{"formula": "In₃Te", "sg": "P4/mmm", "xc": "r²SCAN+SOC", "formation energy per atom [eV/atom]": -0.1}
{"formula": "Sc₄SSe₅", "sg": "C2/m", "case": "neutral scandium vacancy (next to 1 S and 5 Se), 30-atom cell, chemical potentials of the pure elements", "xc": "r²SCAN", "formation enthalpy [eV]": 6.4}